Simulation summary

compound & case & method & remark & electron energy E$_{max}$ at peak ionization cross section [eV] \\
\hline
gaseous (SiMeCl2)2 & name: 1,1,2,2-tetrachloro-1,2-dimethyldisilane & binary-encounter-Bethe (BEB) theory on G0W0 levels//ωB97X-D3(BJ) & not checked against measurements & 68 \\
gaseous In(O2CH)2 & name: bis(formato)indium & binary-encounter-Bethe (BEB) theory on G0W0 levels//ωB97X-D3(BJ) & not checked against measurements & 94 \\
gaseous ZnEt(vinyl) & name: ethyl(vinyl)zinc & binary-encounter-Bethe (BEB) theory on G0W0 levels//ωB97X-D3(BJ) & not checked against measurements & 76 \\
gaseous Ge(OAc)2 & name: bis(acetato)germanium & binary-encounter-Bethe (BEB) theory on G0W0 levels//ωB97X-D3(BJ) & not checked against measurements & 84 \\